{"compound": "monoclinic Hg2NaO2Br", "space_group": "C2/c, No. 15", "method": "r2SCAN+rVV10", "magnetization M [μ_B/atom]": 0.0}
{"compound": "hexagonal Sn5GaMn6Tm", "space_group": "P-6m2, No. 187", "method": "r2SCAN meta-GGA", "remark": "4f moments left out", "magnetization M [μ_B/atom]": 0.0}
{"compound": "cubic SnAuNd", "space_group": "F-43m, No. 216", "method": "DFT (PBE)", "remark": "4f moments left out", "magnetization M [μ_B/atom]": 0.0}
{"compound": "trigonal Hf2CN4", "space_group": "P-3m1, No. 164", "method": "r2SCAN+rVV10", "magnetization M [μ_B/atom]": 0.0}
{"compound": "tetragonal Pt2HgI6", "space_group": "I4/mcm, No. 140", "method": "r2SCAN+rVV10", "magnetization M [μ_B/atom]": 0.0}
{"compound": "monoclinic HfO2", "space_group": "P21/c", "method": "r2SCAN+rVV10", "magnetization M [μ_B/atom]": 0.0}
{"compound": "orthorhombic Sc3CoC4H", "space_group": "Immm, No. 71", "method": "DFT (PBE)", "magnetization M [μ_B/atom]": 0.0}
{"compound": "NaTlTe2", "space_group": "I4/mcm", "method": "HSEsol", "magnetization M [μ_B/atom]": 0.0}
{"compound": "trigonal Hg3AsSeBr", "space_group": "P3, No. 143", "method": "r2SCAN+rVV10", "magnetization M [μ_B/atom]": 0.0}
{"compound": "U4Ru7Si6", "space_group": "Im-3m", "method": "DFT (PBE)", "magnetization M [μ_B/atom]": 0.2}
{"compound": "monoclinic tricalcium uranate", "space_group": "P2_1/c, No. 14", "method": "r2SCAN meta-GGA", "magnetization M [μ_B/atom]": 0.0}
{"compound": "tetragonal U2BiN2", "space_group": "I4/mmm, No. 139", "method": "DFT (PBE)", "magnetization M [μ_B/atom]": 0.6}
{"compound": "rhombohedral SnRe2W2Nb5", "space_group": "R-3m, No. 166", "method": "r2SCAN meta-GGA", "magnetization M [μ_B/atom]": 0.0}
{"compound": "tetragonal LiMnO6P", "space_group": "P4_2/m, No. 84", "method": "r2SCAN+U", "magnetization M [μ_B/atom]": 0.0}
{"compound": "trigonal Sr2TeCl2", "space_group": "P-3m1, No. 164", "method": "r2SCAN meta-GGA", "magnetization M [μ_B/atom]": 0.0}
{"compound": "hexagonal Mo3W3K2Se6", "space_group": "P-6, No. 174", "method": "r2SCAN meta-GGA", "magnetization M [μ_B/atom]": 0.0}
{"compound": "tetragonal Tl7CdCs2", "space_group": "P4_2/mcm, No. 132", "method": "r2SCAN meta-GGA", "magnetization M [μ_B/atom]": 0.0}
{"compound": "rhombohedral WSrBa2O6", "space_group": "R3, No. 146", "method": "r2SCAN meta-GGA", "magnetization M [μ_B/atom]": 0.0}
{"compound": "trigonal Mo7Co5N12", "space_group": "P-31m, No. 162", "method": "r2SCAN meta-GGA", "remark": "the magnetic order is undecided", "magnetization M [μ_B/atom]": 0.1}
{"compound": "tetragonal SnAl2PdBa", "space_group": "P4/nmm, No. 129", "method": "r2SCAN+rVV10", "magnetization M [μ_B/atom]": 0.0}
{"compound": "tetragonal ThSrF4", "space_group": "I4/mcm, No. 140", "method": "r2SCAN meta-GGA", "magnetization M [μ_B/atom]": 0.0}
{"compound": "triclinic CoCdO3", "space_group": "P-1, No. 2", "method": "r2SCAN+U", "magnetization M [μ_B/atom]": 0.0}
{"compound": "NaPt2AlO6", "space_group": "C2/m", "method": "r2SCAN+rVV10", "magnetization M [μ_B/atom]": 0.0}
{"compound": "La2AuIn", "space_group": "Fm-3m", "method": "r2SCAN meta-GGA", "magnetization M [μ_B/atom]": 0.0}